First-principles data

According to HSE, Hf0.5Zr0.5O2:Sn (Pca2₁, Sn on 6.25% of cation sites) (σ = 0, single SQS configuration, Hf15Zr15Sn2O64) (remark: not checked against measurements) has a theoretical band-gap energy (counting any defect levels) of 5.47 eV. According to HSE06 on r2SCAN+rVV10 geometries, w-Al0.67Sc0.33N:(Be,O) with Be substituting 4.17% of cations and O substituting 4.17% of anions (no applied stress, one quasirandom Al30Sc16Be2N46O2 supercell, lowest-energy route found for polarity inversion of 48 f.u., path unconstrained) has a theoretical band-gap energy (at the transition state) of 4.18 eV. According to HSE06 on r2SCAN+rVV10 geometries, Sc:AlN (layered hexagonal, held planar, 16.7 cat.% Sc, full dopant columns along [0001]) (variable-cell relaxation to zero stress, Al40Sc8N48 supercell) (remark: this method missed its lab check) has a theoretical band-gap energy (counting any defect levels) of 3.05 eV. At the HSE06 on r2SCAN+rVV10 geometries level, polar o-Hf0.5Zr0.5O2 with 12.5% of the cations replaced by Al and 3.12% of the O sites left vacant as compensation (σ = 0, single SQS configuration, Hf14Zr14Al4O62) (remark: not checked against measurements; the polar phase is strongly distorted; a more distorted form of the stress-free polar phase is lower) shows a theoretical band-gap energy (counting any defect levels) of 4.94 eV. At the HSE06 on r2SCAN+rVV10 geometries level, layer-ordered wurtzite GaN with Sc on 16.7% of cation sites, all in every second (0001) cation layer (Ga40Sc8N48 cell relaxed to zero stress, spatially uniform P reversal passing through the layered hexagonal configuration) shows a theoretical band-gap energy (at the transition state) of 2.45 eV. At the DD-PBE0 on r2SCAN+rVV10 geometries level, rutile TiO2 with 2 Al for Ti and 1 O vacancy in 8 formula units (lowest arrangement found, (101) film clamped to the lattice of IrO2, space group P1) (remark: not checked against measurements) shows a theoretical band-gap energy of 3.78 eV. At the r²SCAN level, sphalerite-type AlN with In occupying 50% of the cation sublattice (σ = 0, single SQS configuration, Al24In24N48) (remark: the same calculation in HSE06 missed its lab check) shows a theoretical band-gap energy (counting any defect levels) of 1.57 eV. According to HSE06 on r2SCAN+rVV10 geometries, Y/Ta co-substituted Hf0.5Zr0.5O2 (monoclinic, P21/c) with cation fractions of 6.25% and 6.25%, respectively (epitaxially strained to the (001) plane of the polar phase at 0% biaxial strain, in its own lowest-energy orientation, single Hf14Zr14Y2Ta2O64 SQS) (remark: not checked against measurements) has a theoretical band-gap energy (counting any defect levels) of 5.21 eV. At the HSE06 on r2SCAN+rVV10 geometries level, Hf0.5Zr0.5O2 with the monoclinic P21/c structure and 25% cationic substitution by Ti (σ = 0, single SQS configuration, Hf12Zr12Ti8O64) (remark: not checked against measurements) shows a theoretical band-gap energy (counting any defect levels) of 4.36 eV. At the DFT-LDA level, rutile-phase TiO2 ((100) film clamped to the lattice of RuO2, space group Pnn2) (remark: not checked against measurements) shows a theoretical band-gap energy of 2.02 eV. At the HSE06 on r2SCAN+rVV10 geometries level, multilayer MoS2 with 4 layers in AbA–BcB–CbC–BaB registry (stacking listed bottom to top, anions in uppercase) (remark: not checked against measurements) shows a theoretical band-gap energy of 1.52 eV. At the HSE06 on r2SCAN+rVV10 geometries level, the 180° domain wall on (010) in polar orthorhombic (Pca21) Hf0.5Zr0.5O2 (with the tetragonal pattern reversed and the polar layers in register, which is locally Pbca, cations ordered in planes that alternate along c, at -3% biaxial strain across the polar axis) (remark: not checked against measurements) shows a theoretical band-gap energy (of a single domain, on the supercell's k-mesh) of 5.62 eV, a theoretical band-gap energy (with the walls, on the supercell's k-mesh) of 5.60 eV, an E_VBM − E_VBM(single domain) of -0.01 eV and a conduction band edge energy referenced to the single-domain conduction band edge of -0.03 eV.